Computed values

At the r²SCAN level, Sc₃Ni₈Zn₅ (Pm3̄m) shows a shear elastic modulus of 26.5 GPa and a tensile modulus of 74.9 GPa. According to r2SCAN+rVV10, the SbAs (100) surface (Pbam) has a valence band maximum below the vacuum level of 4.22 eV. According to r²SCAN, the Ti₇Mn₈Sn₅ (310) surface (I4/m) has an E_surf of 1.52 J/m^2. According to r²SCAN, Fe3Ni2Cu3 (P4/mmm) has a bulk modulus of 177 GPa. At the diffusion Monte Carlo on cohesion (with LDA's fixed nodes, against r2SCAN) level, MgBe₂H₆ (C2/c) shows a DMC correction to the cohesive energy of -0.08 eV atom⁻¹. According to r2SCAN+rVV10, Mn₂PdBi₂ (P3m1) has a magnetic moment per atom of 1.65 Bohr magnetons per atom. According to HSE, Fe₂Se₃ (C2/c) has a calculated smallest valence-to-conduction band separation at the same k-point of 1.63 eV. At the r²SCAN level, the FeIr₃ (110) surface (Pm3̄m) shows an E_surf of 2.66 J/m^2. At the r²SCAN level, MgFe₂Ni₃Sb₃ (I4̄m2) shows a site magnetic moment (max.) of 3.30 μB, a net magnetization of 0.00 T, a magnitude of the spin polarisation P at the Fermi energy of 0.00 % and a magnetic energy difference ΔE = E_other − EFM (lowest-energy other order) of -24 meV per magnetic atom. According to r²SCAN, ScRuSn₂ (Cmce) has a ρ_calc of 7.85 g cm⁻³, a formation energy with respect to competing phases of 146 meV atom⁻¹, a cohesive energy of the solid of 4.56 eV atom⁻¹ and a N(EF) of 0.21 per eV per atom. According to HSEsol, RbNa₃TiS₄ (P4̄3m) has an average volume per atom of 32.3 Å^3/atom. According to r²SCAN, Ba2O(O2) (P4/nmm) has a magnetic moment per atom of 0.00 Bohr magnetons per atom.